DFT results

Within rVV10, a sheet of InSbTe₃ (Pnma) (4 layers) is found to have a hole mass (harmonic mean over directions) of 0.384 m_e.

Within r2SCAN meta-GGA, Mg₂Co₃Ga (P6₃/mmc) (remark: doubtful: it includes the strain energy of another functional's geometry) is found to have a formation energy of -0.15 eV/atom.

Within HSE06 hybrid DFT, the (010) surface of Zr2TiGeO8 (Cmmm) (10.0 Å film) is found to have a calculated smallest direct gap of 2.457 eV.

HfCuZn (P-62m) was studied in DFT (PBEsol), where its formation energy equals -0.24 eV/atom.

Within WC, a Sn-for-Al substitution in Ti₂Cu₃Al (P6₃/mmc) (1 in 6) (remark: doubtful: it includes the strain energy of another functional's geometry) is found to have a substitution energy of 0.52 eV.

Within DFT-LDA, In₃Ga₂As₃PSb (Cm) (remark: doubtful: it includes the strain energy of another functional's geometry) is found to have an energy of mixing from In3Ga2P4Sb and In3Ga2As4Sb in the R3m structure of 7.829 meV/atom.

A sheet of Cr₂Se₂ClI (Pmm2) (1 layer) was studied in r2SCAN+rVV10, where its mean distance to the nearest neighbour equals 2.506 Å, its height between the outermost atoms equals 5.712 Å, its lattice constant a equals 3.640 Å and its lattice constant b equals 5.008 Å.

A neutral missing Pd atom (site 4 of 7) in Pd₁₃Ag₃ (Amm2) (32-atom cell, Pd-rich) was studied in HSE06 hybrid DFT (remark: doubtful: it includes the strain energy of another functional's geometry), where its formation energy equals 1.15 eV.

SrBi₂HfS₅O (P1) was studied in r2SCAN meta-GGA, where its formation energy equals -1.43 eV/atom.

Within DFT (PBEsol), a W-for-Y substitution in YVO₄ (I4₁/amd) (1 in 6) is found to have a substitution energy of 8.04 eV.

Pd substituting for Co in FeCo2Ga (Fm-3m) (1 in 16) was studied in SevenNet-0 (machine-learned potential), where its substitution energy equals 0.03 eV.

The (010) surface of SrScAgSeTe2 (Cmcm) (14.1 Å film) was studied in vdW-DF3-opt2, where its electron affinity equals 2.85 eV.

A neutral missing Pt atom in Pt₂Pd₇ (P6̄2m) (27-atom cell, Pd-rich) was studied in r2SCAN meta-GGA, where its formation energy equals 1.37 eV.

Within r2SCAN+rVV10, a (100)-oriented surface of ScAlGe (Cmcm) (9.8 Å film) is found to have a density of states within about 0.2 eV of the Fermi level of 0.459 states/eV per atom.

An As-for-Se substitution in NaSe (P6₃/mmc) (1 in 16) was studied in DFT (PBEsol), where its substitution energy equals 1.54 eV.

The (100) surface of TiPt7 (I4/mmm) (7.8 Å film) was studied in HSE06 hybrid DFT, where its density of states within about 0.2 eV of the Fermi level equals 0.656 states/eV per atom.

Within PBEsol+SOC, VReMoO₈ (P3m1) is found to have a density of states within about 0.4 eV of the Fermi level of 0.297 states/eV per atom, a largest spin moment on one atom of 1.482 μB and a largest orbital moment on one atom, in size of 0.059 μB.

A sheet of HfSn₄SSe₉ was studied in r2SCAN meta-GGA (remark: doubtful), where its electron affinity equals 5.56 eV.

Within r2SCAN meta-GGA, a (110)-oriented surface of Y₃Pd₂Al (P4/mmm) (9.8 Å film) is found to have a surface energy of 1.12 J/m2.

A neutral S vacancy in UAsS (I4/mmm) (30-atom cell) was studied in DFT (PBEsol), where its density of states within about 0.4 eV of the Fermi level equals 1.802 states/eV per atom, its spin polarisation near the Fermi level equals 67.81 % and its largest spin moment on one atom equals 1.903 μB.

A (101̄0)-oriented surface of Ti₂TaC₂N (P3̄m1) (10.6 Å film) was studied in r2SCAN meta-GGA, where its work function equals 4.11 eV.

Within TM, a (100)-oriented surface of beta-ZrSi (Cmcm) (11.2 Å film) is found to have a calculated band gap of 0.00 eV. In the lab, bulk ZrSi (B27, Pnma) shows a band gap of 0 eV (metallic, no gap).

Within HSE03, GeTi₃O₈ (P2/m) is found to have a calculated widest gap near the Fermi level of 2.837 eV and a calculated gap between filled and empty levels of 2.837 eV.

Within PET-MAD-S 1.6 (machine-learned potential), rock-salt HgPo is found to have a longitudinal speed of sound in a polycrystal of 2.434 km/s, a transverse speed of sound in a polycrystal of 1.222 km/s and an elastic Debye temperature of 130.7 K.

Within r2SCAN meta-GGA, ZrHfSi₂Bi₂ (P4mm) is found to have a volume of 21.3 Å³/atom.

Within MACE-MPA-0 (machine-learned potential), a (112̄0)-oriented surface of SrMgIrO₆ (P312) (7.8 Å film) is found to have a surface energy of 0.53 J/m2.

Ca₂Au₂Cu (Immm) was studied in TM (remark: doubtful: it includes the strain energy of another functional's geometry), where its formation energy equals -0.42 eV/atom.

Within HSE06 hybrid DFT, an I-for-Br substitution (site 1 of 3) in K₂CuBr₃ (Pnma) (1 in 24) (remark: doubtful: it includes the strain energy of another functional's geometry) is found to have a substitution energy of 0.53 eV.

Within SCAN+rVV10, Bi substituting for Te in Mg2TeCl2 (R-3m) (1 in 7) (remark: doubtful: it includes the strain energy of another functional's geometry) is found to have a substitution energy of 2.26 eV.

A (100)-oriented surface of PdNiP (P4/nmm) (10.7 Å film) was studied in HSE06 hybrid DFT, where its calculated band gap equals 0.00 eV.

Cd₂Ge₂PBi₂As (C2) was studied in PET-OMat-S (machine-learned potential), where its volume equals 30.0 Å³/atom.

A (112̄0)-oriented surface of Hf₆AlN (R3̄) (12.4 Å film) was studied in PET-OMAD-S (machine-learned potential), where its surface energy equals 1.98 J/m2.